Simulation summary

H interstitial in amorphous In-Ga-Zn-O (In:Ga:Zn = 4:1:1), mean across sites | HSE06 (remark: a learned potential made the glass; not checked against measurements; some of its traps are shallow in r2SCAN, and may ionise in a larger cell) | energy as a hydroxyl beside two trapped electrons less that as a hydride (charge -1): -0.50 eV
H interstitial in amorphous In-Ga-Zn-O (In:Ga:Zn = 5:1:6), mean across sites | HSE06 (relaxed in HSE06) (remark: a learned potential made the glass; not checked against measurements; some of its traps are shallow in r2SCAN, and may ionise in a larger cell) | energy as a hydroxyl beside two trapped electrons less that as a hydride (charge -1): -0.50 eV